{"formula": "Sb interstitial in a-Si2N2O", "case": "charge +1, Fermi level at mid-gap, mean over cells' lowest sites", "xc": "PBEsol on r²SCAN geometries", "remark": "not checked against measurements; a learned potential made the glass; the guest binds to a flaw of the glass in some cells; this method may prefer other sites", "solution energy referenced to bulk Sb [eV]": 2.43, "formation energy with μ_Sb set to the energy of an isolated Sb atom [eV]": -0.67}